Calculated properties

Compound; Space group; Case; Functional; Result
(100)-oriented Sc₂Au₂Zn₃ surface; C2/m; 8.8-Å-thick slab; HSE06 hybrid DFT; calculated electronic band gap 0.0 eV
ScAuGa; P6̄m2; -; r²SCAN+SOC; electronic density of states near the Fermi level (within about 0.4 eV) 0.440 states/eV per atom